Calculated properties

Sc₅IrNi₄ (P4/mmm) was studied in MACE-MPA-0 (machine-learned potential), where its wavenumber of the lowest-lying optical phonon at the Brillouin zone centre (negative if imaginary) equals 48.43 cm-1.